near-interface V_Al, SiO$_{2}$ on the polar faces of Al$_{0.25}$Ga$_{0.75}$N, 3.1 Å into the Al0.25Ga0.75N from interface 1, the metal face, (0001), of Al0.25Ga0.75N against SiO2, at a site bonded to 4 N / DFT-HSE06 (remark: one site in one model; includes a wider rearrangement of the stack; not converged with the cell's size; this method missed its lab check) / thermodynamic charge-state transition energy (-2/-3) from the valence band top of Al$_{0.25}$Ga$_{0.75}$N 2.14 eV / E$_{c}$ − E(-2/-3), Al$_{0.25}$Ga$_{0.75}$N 1.58 eV / trap energy E$_{T}$ − E$_{V}$ for the -2/-3 transition, with respect to the a-SiO$_{2}$ valence band 3.08 eV / E$_{CBM}$(a-SiO$_{2}$) − ε(-2/-3) 4.39 eV
N on O's site near the interface of Al2O3 on Al0.25Ga0.75N(0001), 2.8 Å into the amorphous Al2O3 from interface 1, the Ga face, (0001), of Al0.25Ga0.75N against Al2O3, at a site bonded to 4 Al / HISS (remark: one site in one model; a metastable level in HSE06; includes a wider rearrangement of the stack; its depth differs with its charge; the same calculation in HSE06 missed its lab check) / thermodynamic charge-state transition energy (+1/0) from the valence band top of Al$_{0.25}$Ga$_{0.75}$N 2.60 eV
O on N's site with added H near the interface of Si3N4 on the polar faces of Al0.25Ga0.75N, 4.1 Å into the Al0.25Ga0.75N from interface 1, the metal face, (0001), of Al0.25Ga0.75N against Si3N4 / HISS (remark: one site in one model; a metastable level in HSE06; the passivant doesn't stay bonded at the defect; the same calculation in HSE06 missed its lab check) / thermodynamic charge-state transition energy (+1/0) from the valence band top of Al$_{0.25}$Ga$_{0.75}$N 1.71 eV